Computed values

Formula & System & Functional & Remark & e²qQ/h for ⁶⁹Ga [MHz] & N↑ − N↓ in the atom's Voronoi cell [electrons] \\
\hline
GaN & interstitial F adjacent to interstitial H, charge +1, spin 1/2, about C1 symmetry, nucleus: Ga with 4 N at 1.90 to 1.94 Å, 1.9 Å from the atom with the most spin & PBEsol on HSE06 geometries & a lower, rearranged state exists & 26.3 & 0.000 \\